| Crystal | Space group | Case | Method | Remark | Result |
|---|---|---|---|---|---|
| chlorinated α-Al2O3(0001), with 5.1 terminal Cl and 5.1 bridging OH per nm² | - | Si atom (in C4H13N2Si; bonded to H and 2 N, and to O of the surface) of the adsorbed product of the step O-H* + SiH(NMe2)3 → O-SiH(NMe2)2* + HNMe2, coverage 0.73 per nm² | PBEsol ΔSCF on r2SCAN+rVV10 geometries | not checked against measurements; the product may have lower forms | core-level Si 2p3/2 binding-energy shift relative to Si bonded to H and 3 N in gaseous SiH(NMe2)3 2.36 eV |
| the reaction Sc(Me-amd)Cp2* → ScCp2* + Me-amd* on Al/Sc-terminated Al3Sc(111) precovered with 6.9 CH3 per nm² | - | 2.03 nm² cell, Me-amd: N,N'-dimethylacetamidinate | r2SCAN+rVV10//rev-vdW-DF2 | the same calculation in rev-vdW-DF2 missed its lab check on clean surfaces' barriers; the layer rearranges into a higher form than its reference, and a lower one may exist; DFT didn't follow the whole path | activation energy (E<sub>a</sub>) relative to the adsorbed reactant state 2.80 eV; apparent activation barrier, referenced to the gas-phase reactant 2.07 eV |
| amorphous phase of In-Ga-Zn-O with 1:3:2 cation stoichiometry | - | O atom (bonded to 2 In and 2 Zn; 3.82 Å from the defect) at interstitial H (charge +1; as a hydroxyl; nearest metals Ga at 2.4 Å, Ga at 2.5 Å, Ga at 2.5 Å, Zn at 2.6 Å and In at 3.1 Å) | HSE06 on r2SCAN geometries | such values missed their lab check; a learned potential made the glass | NQCC C_Q for ¹⁷O -2.25 MHz |
| amorphous InZnO_x (In/Zn = 5/1) | - | In atom (bonded to 5 O; 3.84 Å from the defect) at interstitial H (charge -1; as a hydroxyl; nearest metals Zn at 2.5 Å, Zn at 2.7 Å, In at 2.8 Å, In at 2.8 Å and In at 2.9 Å) | r2SCAN | not checked against measurements; a learned potential made the glass; it may ionize in a larger cell; metals trap two of the electrons, and in HSE06 such forms are almost never as stable as charge +1; without the cell's charged background, about 0.2 eV higher per unit of positive charge; with the core hole its sign may differ | ΔE<sub>B</sub>(In 1s, initial state) with respect to the pristine-film In average 0.15 eV; initial-state In 1s core-level binding energy shift relative to the same atom in the defect-free structure -0.07 eV |
| amorphous In-Ga-Zn oxide (In:Ga:Zn = 1:4:1) | - | In atom (bonded to 4 O; 3.52 Å from the defect) at an O vacancy with one H 2.5 Å away (charge +1; as H on metal; the missing O was bonded to 3 Ga; the metals nearest to the vacant site are Ga at 1.8 Å, Ga at 2.2 Å, Ga at 2.3 Å, Zn at 2.8 Å and Ga at 3.1 Å) | LAK on r2SCAN geometries | such values missed their lab check, which had only other elements; a learned potential made the glass | nuclear quadrupole interaction constant C_Q(¹¹⁵In) -209 MHz |
| pristine Co(0001) | - | C atom (in C6H18N3Ti; bonded to 3 H and N; one of 6 alike) of the adsorbed product of the step Ti(NMe2)4 → Ti(NMe2)3* + NMe2*, coverage 1.19 per nm² | r2SCAN ΔSCF on r2SCAN+rVV10 geometries | not checked against measurements; the product may have lower forms | initial-state part of the C 1s shift (relative to C bonded to 3 H and N in gaseous Ti(NMe2)4, a mean over 8 such atoms, after adding the adsorbate-free surface's work function) 1.68 eV |
| low-density amorphous InGaZnO<sub>4</sub> (5.24 g/cm³) | - | O atom (bonded to 1 In and 2 Ga; 2.52 Å from the defect) at an O vacancy with one H 2.1 Å away (charge -1; as H on metal; the missing O was bonded to 2 Ga and 1 Zn; the metals nearest to the vacant site are Ga at 1.4 Å, Ga at 1.4 Å, Zn at 1.9 Å, Ga at 3.8 Å and In at 3.8 Å) | LAK on r2SCAN geometries | such values missed their lab check; a learned potential made the glass; metals trap two of the electrons, and in HSE06 such forms are almost never as stable as charge +1 | NQCC C_Q for ¹⁷O 4.55 MHz |
| (110)-oriented silicon with hydrogen surface termination outside the reaction site | - | band of the bend of SiH bonded to Ge and two Si (mixed with the bend of SiH bonded to three Si; 2 modes per cell) beside the reacting site before the step SiH2Cl2(g) → SiH2Cl* + Cl* (at two bonded surface atoms (bare Si and bare Ge)), 1.3 nm² cell | r2SCAN+rVV10 | not checked against measurements | IR intensity per cell with the field normal to the surface 1.7 km/mol |
| the aqueous cleavage of the Ge-O bond of Ge(OH)3-OSiH3 (a cluster model of SiGe's oxide) by acid hydrolysis with H3O⁺ | - | no further explicit waters, etchant at 1 mol/L, associative path | DLPNO-CCSD(T)/CBS//B3LYP-D4 plus ωB97M-V/SMD solvation | this method missed its lab check; the vibrations don't confirm a saddle; with so few waters the separated reactants lie too high, so the etchant seems too reactive | ΔG of TS2 vs. separated reactants (Ge–O cleavage, 25 °C) 48.3 kJ/mol |
| amorphous phase of In-Ga-Zn-O with 5:1:6 cation stoichiometry | - | In atom (neighbours O at 2.04, 2.08, 2.12, 2.25 and 2.25 Å; nearest metal Zn at 3.03 Å; 4.82 Å from the defect) at an O vacancy holding one H (charge 0; as H on metal; the missing O was bonded to 2 In and 2 Zn; nearest metals In at 1.6 Å, In at 2.1 Å, Zn at 2.3 Å, Zn at 3.1 Å and Zn at 3.5 Å) | LAK on r2SCAN geometries | a learned potential made the glass; it may ionize in a larger cell; this form is never the stable one in HSE06 | site-projected s spin magnetisation (PAW sphere) 0.003 electrons; on-site p spin magnetisation within the PAW radius 0.002 electrons; d-orbital spin population in the atom's PAW sphere 0.000 electrons |
| Ni(CH<sub>2</sub>CHCH<sub>2</sub>)<sub>2</sub> on Al/Ni-terminated NiAl(110) with 2.1 preadsorbed CH<sub>3</sub>CH(CH<sub>2</sub>)CH<sub>3</sub> per nm² | - | 0.94 nm² cell | rev-vdW-DF2 | this method missed its lab check on clean surfaces | chemisorption or physisorption energy (negative if bound) -0.91 eV; coverage-induced change in adsorption energy from the clean surface (positive if weaker) 0.05 eV |
| adsorbate-free GaSb(110) | - | etch step (*F)(*SbH)GaF2 → the surface without it + GaF3(g) (GaF3 leaving; once the site has reacted with 3 HF), 1.58 nm² cell | r2SCAN+rVV10 | not checked against measurements | ΔE<sub>rxn</sub> (to separated products) 1.73 eV |
| InGaZnO4 (R3m) with W on 4% of the Ga sites (4.9×10²⁰ cm⁻³) | - | crystal with Ga and Zn in separate layers, periodic array of neutral dopants, at the undoped r2SCAN lattice, site symmetry 3m, no spin-orbit coupling | TASK on r2SCAN geometries | not checked against measurements; another form is close in energy, and other methods may prefer it | rigid-band E<sub>F</sub> − E<sub>CBM</sub> of the pure host at equal electron concentration 0.714 eV; rigid-band DOS at E<sub>F</sub> of the host at the same n-type carrier concentration 1.2e+21 per eV per cm³ |
| Al<sub>7</sub>BN<sub>8</sub> | Cm | Ba-on-Al substitution, an ordered alloy, on the 4b site with 4 N neighbours at a mean 1.90 Å, in the growth that favours it most, with chemical potentials relative to the elements of -1.12 eV for Ba and -2.23 eV for Al | r2SCAN with HSE06 band edges | the host itself is unstable; the chemical potentials are unsure; not converged with the cell's size; not checked against measurements | defect formation energy of the +2 charge state for E<sub>F</sub> at the valence band edge 2.82 eV; defect formation energy of the +1 charge state for E<sub>F</sub> at the valence band edge 4.89 eV |
| bare AlN (10-10) substrate | - | Cl atom (in Cl2HSi; bonded to Si, and to Al of the surface) of reacted SiHCl3 (split into Cl2HSi (on Al and N) and Cl (on Al)), coverage 1.08 per nm² | PBEsol ΔSCF on r2SCAN+rVV10 geometries | its lab check passed, but had no case like this; other products may be lower | Cl 2p3/2 core ionization energy (relative to the vacuum level of the surface with no adsorbate, calibrated using one experimental peak) 205.22 eV |
| Nb | Im-3m | Pd migration by the vacancy mechanism, path: the lowest for long-range travel, on Nb's site, paired with a vacancy of Nb | PBEsol | this method makes the host too soft in shear; an unconfirmed saddle; this method missed its lab check | strain derivative of the migration barrier for biaxial strain in the (110) plane (tensile positive), minimum over orientations -64 meV/%; rate of change of the diffusion barrier with equibiaxial tensile strain in the (110) plane, highest value over orientations 53 meV/%; strain coefficient of the migration energy under uniaxial tension along [100] -4 meV/% |